Calculated properties

VASP (PBEsol with hybrid band edges) gives phosphorus-doped ZnTe with a dopant concentration of 10^19.8 cm⁻³, grown at 1000 °C with anion share 0.4 and a hydrogen partial pressure of 10^0 bar a log10 of the holes per cm³ of 19.77, an acceptor level of 0.0447 eV, a log10 of the compensating charge per cm³ of 18.52 and a supersaturation of 0.289 eV.
Our DFT code (r²SCAN) gives SnS with 10^18.75 lithium dopant atoms per cubic centimetre, synthesized at 400 °C with the anion share set to 0.5 a log10 of the holes per cm³ of 19.43, an acceptor level of 0.00141 eV, a log10 of the compensating charge per cm³ of 12.34 and a supersaturation of -0.324 eV.
Our DFT code (r²SCAN) gives (Be, Sb)-codoped GaAs (10^19.49 and 10^20.5 cm⁻³, respectively) grown at 1000 °C with anion share 0.5 under a hydrogen partial pressure of 10^−1 bar and post-annealed at 475 °C a log10 of the holes per cm³ of 19.49, a log10 of the compensating charge per cm³ of 14.83, a log10 of the solubility per cm³ of 20.79 and a supersaturation of -0.248 eV.
Our DFT code (r²SCAN) predicts that MoS2 with 10^20.7 niobium dopant atoms per cubic centimetre, synthesized at 700 °C with the anion share set to 0.1 has a log10 of the holes per cm³ of 20.70, an acceptor level of 0.0980 eV, a log10 of the solubility per cm³ of 19.91 and a supersaturation of 0.400 eV.
Our DFT code (r²SCAN) gives 4H-SiC with aluminum doping of 10^19.9 cm⁻³ for a growth temperature of 1800 °C and an anion share of 0.7 a log10 of the holes per cm³ of 19.25, a log10 of the compensating charge per cm³ of 15.14 and a supersaturation of -0.301 eV.
Our DFT code (r²SCAN) predicts that BP, doped with 10^18.54 cm⁻³ Be, grown at 1100 °C with anion share 1 and 10^−1 bar of hydrogen, annealed at 700 °C has a log10 of the holes per cm³ of 18.31, an acceptor level of 0.0727 eV, a log10 of the solubility per cm³ of 18.22 and a supersaturation of 0.108 eV.
VASP (PBEsol) predicts that ZnTe, doped with 10^16.89 cm⁻³ P, grown at 1000 °C with anion share 0.31 has a log10 of the holes per cm³ of 18.61, an acceptor level of 0.0447 eV, a log10 of the solubility per cm³ of 20.28 and a supersaturation of -1.25 eV.
HSE (25% exact exchange in Si, 33% in Ge) defect energies with mass action gives 10^19.91 cm⁻³ Ga-doped Ge after growth at 760 °C in 10^−1 bar of hydrogen followed by an anneal at 300 °C a log10 of the holes per cm³ of 19.91 and a supersaturation of -0.440 eV.